First-principles data

Al2As5GaIn2 in Imm2, #44, neutral aluminum on the indium site (Al_{In}) (site 1 of 2), 30-atom cell, from the pure elements | MACE-MPA-0+D3(BJ) (machine-learned potential) | E_f: -0.49 eV
Hf3S2SeTe3 in R3, #146, 2D sheet, 4 layers | optB88-vdW | average DOS within approximately ±0.2 eV of the Fermi level: 0.151 states/eV per atom
AuCrF6 in R-3, #148 | AK13 | maximum local spin moment: 2.607 μ_B
Ag2CaIn in Fm-3m, #225 | hybrid DFT (HSE06) | average DOS within approximately ±0.2 eV of the Fermi level: 0.364 states/eV per atom | average band velocity magnitude at EF: 9.274 10⁵ m/s
CoRuSc4 in I422, #97, (100)-oriented surface, 12.5 Å film | hybrid DFT (HSE06) (remark: doubtful: it includes the strain energy of another functional's geometry) | surface energy γ: 1.13 J m⁻²
Hf3S10Ti2 in C2/m, #12 | DFT (r2SCAN) (remark: doubtful) | conduction-band effective mass: 0.84 m0
YbAgBi in P63mc, In substituting for Bi, 1 in 12 | optB86b-vdW (remark: doubtful: it includes the strain energy of another functional's geometry) | substitutional energy: 0.67 eV
2H-AlCuO2 in P6_3/mmc, #194, substitutional palladium on the aluminum site (Pd_{Al}), 1 in 8 | M06-2X (remark: doubtful: the run may have ended in a false, metastable or unconverged electronic or spin state) | calculated widest DOS gap near the Fermi level EF: 1.572 eV | calculated E_gap (HOMO-LUMO): 0.000 eV | total magnetic moment per cell: 0.500 μ_B | maximum local spin moment: 0.439 μ_B
CoHf4Zr in P4/mmm, #123 | DFT-PBEsol | lattice constant a: 3.139 Å | unit-cell edge length c: 11.82 Å | density ρ: 12.32 g cm⁻³ | average nearest-neighbor distance: 2.892 Å | mean Hf–neighbor distance (12 nearest neighbors): 3.042 Å
Al5Ga3Ge4O20 in P1, #1 | hybrid DFT (HSE06) | calculated VBM–CBM gap: 5.17 eV
Pb8SSe3Te4 in R-3m, #166 | optPBE-vdW | calculated widest DOS gap near the Fermi level EF: 0.616 eV | calculated E_gap (HOMO-LUMO): 0.616 eV
C5Zr6 in C2/m, #12 | PET-MAD-S 1.6 (machine-learned potential) | ΔHf: -1.04 eV/atom
AgSr4 in I4/m, #87 | PBEsol+D3 | average DOS within approximately ±0.2 eV of the Fermi level: 1.260 states/eV per atom
Zn4STe3 in Amm2, neutral S vacancy, 32-atom cell, from the pure elements | MS1 (remark: doubtful: it includes the strain energy of another functional's geometry) | E_f: 3.53 eV
GaNiYb in Pnma, #62, (001)-oriented surface, 14.7 Å film | SOGGA (remark: doubtful: it includes the strain energy of another functional's geometry) | surface energy γ: 1.41 J m⁻²
AgIrMoW in Pmm2, #25, neutral silver-site vacancy (V_{Ag}) (next to 4 Ag, 2 Mo and 6 W), 32-atom cell, from the pure elements | DFT-PBEsol | E_f: 1.77 eV
NiZnGa in Pmmm, neutral Ni vacancy, 36-atom cell, from the pure elements | DFT-PBEsol | E_f: 1.45 eV
Hf3Ge2 in P4/mbm, Ni substituting for Hf (4-fold site), 1 in 18 | DFT-PBEsol | average DOS within approximately ±0.4 eV of the Fermi level: 0.646 states/eV per atom
Al3Pd5 in P6_3/mcm, #193, neutral interstitial aluminum (Al_{i}), 32-atom cell, Al-rich | MACE-MPA-0 (machine-learned potential) | E_f: -0.79 eV
Ba3LaY3O9 in R3 | mBEEF (remark: doubtful: it includes the strain energy of another functional's geometry) | ΔHf: -3.49 eV/atom
S2SeSr6Te3 in C2, #5 | hybrid DFT (HSE06) | E_mix (ref. Sr6S5Se and Sr6Te5Se, both C2/m): 37.50 meV atom⁻¹
Li2O in Fm-3m, Mo substituting for Li, 1 in 32 | hybrid DFT (HSE06) | calculated widest DOS gap near the Fermi level EF: 2.358 eV | calculated E_gap (HOMO-LUMO): 2.358 eV | total magnetic moment per cell: 5 μ_B; vs experiment: undoped Li2O (Fm-3m): band gap 8.0 eV (single crystal)
B2C8CuN8 in C2/m, #12 | rVV10 | maximum local spin moment: 0.699 μ_B
Ta2Mo2S7Te in P3m1, neutral Mo vacancy (site 1 of 2), 36-atom cell, from the pure elements | MACE-MPA-0 (machine-learned potential) (remark: doubtful: it includes the strain energy of another functional's geometry) | E_f: 5.67 eV
Fe2Pt in I4_1/amd, #141, (001)-oriented surface, 11.3 Å film | DFT (r2SCAN) | net magnetic moment μ: 2.20 μB per atom
Se5SrY4 in C2/m, #12 | PET-OMat-S (machine-learned potential) | bulk modulus: 64 GPa
RhRu5 in R32, #155, neutral carbon at an interstitial site (C_{i}), 24-atom cell, Ru-rich | r2SCAN+SOC (remark: doubtful: it includes the strain energy of another functional's geometry) | E_f: 1.99 eV
AlCuNbNi in F-43m, #216, (110)-oriented surface, 10.6 Å film | r2SCAN+rVV10 | surface energy γ: 2.21 J m⁻²
MnP-type ZrTe in Pnma, (110) surface, 10.0 Å film | hybrid DFT (HSE06) (remark: doubtful: it includes the strain energy of another functional's geometry) | surface energy γ: 1.19 J m⁻²
Al2Cu2Hf2NiRh in P-4m2, #115, neutral nickel-site vacancy (V_{Ni}), 32-atom cell, from the pure elements | DFT (LDA) (remark: doubtful: it includes the strain energy of another functional's geometry) | E_f: 2.03 eV
Al2C2Hf3Nb in P3m1, #156, substitutional lead on the aluminum site (Pb_{Al}) (next to 6 Al, 3 Hf and 3 Nb), 1 in 8 | DFT-PBEsol | average DOS within approximately ±0.4 eV of the Fermi level: 0.322 states/eV per atom
BrCa3ClIP in Pmmm, #47 | QSGW | calculated VBM–CBM gap: 3.58 eV